An O atom (neighbours Zn at 1.86 Å (which has 4 O), Zn at 1.90 Å (4 O), Zn at 1.90 Å (4 O)) in In-Zn-O in the amorphous phase (In:Zn at. ratio 1:2) (non-defective cell, melt-quench realization 6, spectrum broadened by 1 eV, photon energies calibrated using the experimental ZnO peak) was studied in r2SCAN with a full core hole (remark: such values missed their lab check; a learned potential made the glass), where its onset of the O K-edge absorption (where the cross-section reaches 0.25 Mb) equals 531.59 eV, its centroid of the O K-edge absorption (over 528 to 548 eV) equals 538.51 eV, its peak energy of the O K-edge absorption (1st of 3 peaks) equals 535.1 eV, its peak energy of the O K-edge absorption (2nd of 3 peaks) equals 537.2 eV and its peak energy of the O K-edge absorption (3rd of 3 peaks) equals 539.7 eV.
Within r2SCAN with a full core hole, an O atom (neighbours Ga at 1.86 Å (which has 4 O), In at 2.14 Å (5 O), In at 2.17 Å (5 O); 2.06 Å from the defect) at an O vacancy (charge +2; the missing O was bonded to 3 In; nearest metals In at 2.0 Å, In at 2.3 Å, In at 2.4 Å, Ga at 3.1 Å and Ga at 3.4 Å) in amorphous oxide with a metal composition of In:Ga:Zn = 3:2:1 (broadening width 1 eV, energies corrected to reproduce the experimental peak in ZnO) (remark: such values missed their lab check; a learned potential made the glass) is found to have an onset of the O K-edge absorption (where the cross-section reaches 0.25 Mb) of 531.71 eV, a centroid of the O K-edge absorption (over 528 to 548 eV) of 538.46 eV, a peak energy of the O K-edge absorption (1st of 3 peaks) of 533.7 eV, a peak energy of the O K-edge absorption (2nd of 3 peaks) of 539.6 eV and a peak energy of the O K-edge absorption (3rd of 3 peaks) of 542.3 eV.
Within r2SCAN with a full core hole, an O atom (neighbours Ga at 1.89 Å (which has 4 O), Ga at 1.94 Å (5 O), Zn at 1.99 Å (3 O), Zn at 2.18 Å (4 O); 2.5 Å from the defect) at an O vacancy (charge 0; the missing O was bonded to 1 Ga and 3 Zn; nearest metals Zn at 1.5 Å, Ga at 1.7 Å, Zn at 1.8 Å, Zn at 2.5 Å and Ga at 3.3 Å) in amorphous Ga-Zn oxide (Ga:Zn = 1:1) (1 eV broadening, energy scale calibrated to ZnO's measured peak) (remark: such values missed their lab check; a learned potential made the glass) is found to have an onset of the O K-edge absorption (where the cross-section reaches 0.25 Mb) of 532.78 eV, a centroid of the O K-edge absorption (over 528 to 548 eV) of 539.00 eV, a peak energy of the O K-edge absorption (1st of 3 peaks) of 534.4 eV, a peak energy of the O K-edge absorption (2nd of 3 peaks) of 538.5 eV and a peak energy of the O K-edge absorption (3rd of 3 peaks) of 544.4 eV.
Within LAK with a full core hole on r2SCAN geometries, an O atom (neighbours Ga at 1.87 Å (which has 5 O), Ga at 1.87 Å (4 O), Ga at 1.96 Å (5 O)) in low-density amorphous InGaZnO<sub>4</sub> (4.75 g/cm³) (non-defective cell, melt-quench realization 7, spectrum broadened by 1 eV, photon energies calibrated using the experimental ZnO peak) (remark: such values missed their lab check; a learned potential made the glass) is found to have an onset of the O K-edge absorption (where the cross-section reaches 0.25 Mb) of 533.27 eV, a centroid of the O K-edge absorption (over 528 to 548 eV) of 538.76 eV, a peak energy of the O K-edge absorption (1st of 2 peaks) of 535.0 eV and a peak energy of the O K-edge absorption (2nd of 2 peaks) of 537.5 eV.